First-principles data

ordered CeHf0.5Zr0.5N2 [P2/m] was studied in DFT (r2SCAN), where its shortest Hf–N distance equals 2.25 Å, its shortest Zr–N distance equals 2.28 Å and its shortest Ce–N distance equals 2.51 Å.
Within DFT (r2SCAN), Co5Ti6W [Immm] is found to have a shortest Ti–Co distance of 2.58 Å and a shortest Ti–W distance of 2.63 Å.
Within DFT (r2SCAN), NP2S3Y6 [C2/m] is found to have a shortest Y–N distance of 2.47 Å, a shortest Y–P distance of 2.72 Å and a shortest Y–S distance of 2.75 Å.
F6K3Np [P2_1/c] was studied in r²SCAN+U, where its shortest Np–F distance equals 2.30 Å and its shortest K–F distance equals 2.55 Å.
Al4La2NiPd3 [P-4m2] was studied in DFT (r2SCAN), where its shortest Ni–Al distance equals 2.47 Å, its shortest Pd–Al distance equals 2.47 Å and its shortest La–Ni distance equals 3.26 Å.
Ba6Sr3Pd [R-3m] was studied in DFT (r2SCAN), where its shortest Ba–Pd distance equals 3.14 Å and its NN Sr–Sr separation equals 4.40 Å.
Within DFT (r2SCAN), Ga3La2Rh4Zn [P-4m2] is found to have a shortest Rh–Ga distance of 2.49 Å, a shortest Rh–Zn distance of 2.52 Å and a shortest La–Rh distance of 3.24 Å.
Nd2(C3H2O6)3·6H2O [R32] was studied in r²SCAN+rVV10, where its shortest H–O distance equals 0.97 Å, its shortest C–O distance equals 1.25 Å and its shortest Nd–O distance equals 2.42 Å.
Within DFT (r2SCAN), As2CoPdSr [I-4m2] is found to have a shortest Co–As distance of 2.46 Å, a shortest Pd–As distance of 2.46 Å and a shortest Sr–As distance of 3.30 Å.
AuCu5 [Amm2] was studied in DFT (r2SCAN), where its NN Cu–Cu separation equals 2.46 Å and its shortest Cu–Au distance equals 2.64 Å.
Within DFT (r2SCAN), Ge3In6La7Ni5 [P-6] is found to have a shortest Ni–Ge distance of 2.42 Å, a shortest Ni–In distance of 2.72 Å, a shortest La–Ni distance of 3.00 Å and a shortest La–Ge distance of 3.14 Å.
AuPd2Pt [R-3m] was studied in DFT (r2SCAN), where its shortest Pd–Pt distance equals 2.78 Å and its NN Au–Au separation equals 2.80 Å.